[r²SCAN] fluorite CoSi₂ Σ5 (310)[001] symmetric tilt grain boundary with Mo replacing Co, solute concentration per unit boundary area: 1.12 nm⁻² (remark: not checked against measurements; a lower structure may exist; a lower, rearranged form isn't counted): E_seg at the most stable site vs. the same site type in bulk CoSi₂ (negative if bound) = -2.14 eV